crystal & space group & theory & electrons outside the atoms per formula unit \\
\hline
Bi₃Ca₁₀Sb₃ & #189 & r2SCAN+rVV10 & 0.42 \\